Simulation summary

According to DFT-r2SCAN, a (100)-oriented surface of Sn3Pt7 (space group C2/m) (slab thickness = 7.6 Å) has a mean distance to the nearest neighbour of 2.738 Å, a distance between the film's outermost nuclei of 5.945 Å and a shortest distance between two atoms of 2.709 Å.
According to r²SCAN+D3(BJ), an isolated sheet of MoWSSe3 (space group P2_1/m) (2-layer stack) has a mean distance to the nearest neighbour of 2.464 Å, a height between the outermost atoms of 9.779 Å and a mean spacing of the layers of 6.438 Å.